{"formula": "CaAl2ZrO6", "sg": "P4/mmm", "xc": "SevenNet-0 (machine-learned potential)", "E_f [eV/atom]": -2.93}
{"formula": "Pb3ZrRu2O9", "sg": "Cmmm", "xc": "GGA-PBEsol", "E_f [eV/atom]": -1.53}
{"formula": "In4Ga2NAs5", "sg": "C2", "xc": "GGA-PBEsol", "E_f [eV/atom]": -0.13}
{"formula": "ZrSiCSn", "sg": "P3m1", "xc": "AM05", "remark": "doubtful: it includes the strain energy of another functional's geometry", "E_f [eV/atom]": 0.47}
{"formula": "ordered In0.5Ga0.5Se", "sg": "R3m", "xc": "PBEsol+D3(BJ)", "E_f [eV/atom]": -0.46}
{"formula": "La2TiFeO6", "sg": "P4/mmm", "xc": "revPBE", "remark": "doubtful: it includes the strain energy of another functional's geometry", "E_f [eV/atom]": -2.71}
{"formula": "TaHf3Se2Te6", "sg": "P3m1", "xc": "rev-vdW-DF2", "E_f [eV/atom]": -0.68}
{"formula": "KP2BiSe6", "sg": "P21", "xc": "PBE+D3(BJ)", "remark": "doubtful: it includes the strain energy of another functional's geometry", "E_f [eV/atom]": -0.39}
{"formula": "In3Ga4AlSb8", "sg": "Pm", "xc": "PBE+D3", "remark": "doubtful: it includes the strain energy of another functional's geometry", "E_f [eV/atom]": -0.15}
{"formula": "AlBN2", "sg": "P-62m", "xc": "DFT-LDA", "remark": "doubtful: it includes the strain energy of another functional's geometry", "E_f [eV/atom]": -1.15}
{"formula": "PbSnZr2O6", "sg": "P4/mmm", "xc": "r2SCAN meta-GGA", "remark": "doubtful: it includes the strain energy of another functional's geometry", "E_f [eV/atom]": -2.61}
{"formula": "GaAlPSb", "sg": "R3m", "xc": "PBE+D2", "remark": "doubtful: it includes the strain energy of another functional's geometry", "E_f [eV/atom]": -0.26}